First-principles data

With hybrid DFT (HSE06), we obtain for a Ge(N) center in hexagonal GaN (charge +2, spin 3/2, about C3v symmetry, nucleus: Ga with 4 N at 1.95 to 1.96 Å, 3.31 Å from the atom with the most spin) (remark: the isotropic part lacks core polarization) an isotropic ⁶⁹Ga hyperfine coupling a of -7.48 MHz and an axial ⁶⁹Ga hyperfine coupling b (A∥ = a + 2b) of 0.02 MHz.